First-principles data

Within PBEsol, Ge2Si5C [Cm] is found to have a density of states within about 0.2 eV of the Fermi energy of 0.080 states/eV per atom.
Within PBEsol, monoclinic Au5Cu2(100) surface [C2/c] (t_film = 12.6 Å) is found to have a density of states within about 0.2 eV of the Fermi energy of 0.302 states/eV per atom.
Within optPBE-vdW, cubic MnAu2Ga [Fm-3m] is found to have a density of states within about 0.2 eV of the Fermi energy of 0.407 states/eV per atom, an average electron speed at the Fermi level of 7.742 10⁵ m/s, a spin polarization P close to the Fermi level of -20.11 % and a largest local magnetic moment (spin contribution) of 3.713 μ_B.
monoclinic NiCu4Al2(010) surface [Cm] (t_film = 7.1 Å) was studied in HSEsol (remark: doubtful: it includes the strain energy of another functional's geometry), where its surface energy equals 1.79 J/m^2.
A 2D sheet of monoclinic CuB2C8N8 [C2/m] (number of layers: 2) was studied in SevenNet-0+D3(BJ) (machine-learned potential), where its cleavage energy Ecl equals 0.29 J/m^2.
Ir2Pt2Ni [C2/m] was studied in SevenNet-l3i5 (machine-learned potential), where its polycrystalline shear wave velocity equals 2.079 km s⁻¹ and its Debye temperature from elastic wave velocities equals 285.7 K.
Within vdW-DF3-opt1, Ge substituting for Si (next to 5 Si, 4 V and 1 W) in VW2MoSi8 [P4/mmm] (1 in 32) is found to have a density of states within about 0.4 eV of the Fermi energy of 0.238 states/eV per atom.
Within PBEsol, the Pd_Co defect in orthorhombic PuCo2Si2 [Fmmm] (1 of 12 replaced) is found to have a length of lattice vector a of 5.406 Å, a lattice parameter b of 5.417 Å, a c-axis length of 9.808 Å, an average distance from the dopant site to its 4 nearest neighbors of 2.371 Å and a ΔV/V (per-atom volumes) of 1.365 %.
Within PBEsol, tetragonal Dy2Pd2Cd [P4/mbm] is found to have a length of lattice vector a of 7.571 Å, a c-axis length of 3.749 Å, a crystal density of 10.05 g/cm^3, a mean nearest-neighbor separation of 2.846 Å and a minimum nearest-neighbour distance of 2.796 Å.
Within SevenNet-l3i5 (machine-learned potential), the Hf_La defect in cubic SrLa2O4 [Fd-3m] (1 of 8 replaced) is found to have a substitution energy E_sub of 0.06 eV.
hexagonal LiBaP(11-20) surface [P6_3/mmc] (t_film = 4.5 Å) was studied in HSE06, where its mean nearest-neighbor separation equals 2.611 Å, its slab thickness between the outermost nuclei equals 2.455 Å and its minimum nearest-neighbour distance equals 2.329 Å.
monoclinic SnSiS2Te2 [P2_1] was studied in rev-vdW-DF2, where its CBM effective mass equals 1.41 m_0.
A sheet of Hf5S8Se2 [C2/m] (2 layers) was studied in r2SCAN+rVV10, where its cleavage energy Ecl equals 0.32 J/m^2.
Within r2SCAN, the (110) surface of MgHfZn2 [Fm-3m] (6.9 Å film) is found to have a mean nearest-neighbor separation of 2.780 Å, a slab thickness between the outermost nuclei of 4.990 Å and a minimum nearest-neighbour distance of 2.736 Å.
Within PBEsol, the Vac_C^{×} defect (next to 6 Ta) in monoclinic Ta5W2VC8 [Cm] (relative to the pure elements, supercell of 48 atoms) is found to have a defect formation enthalpy ΔHf of 0.49 eV.
Within SOGGA, the (001) surface of PtSbSe [P213] (12.7 Å film) is found to have a density of states within about 0.2 eV of the Fermi energy of 0.284 states/eV per atom.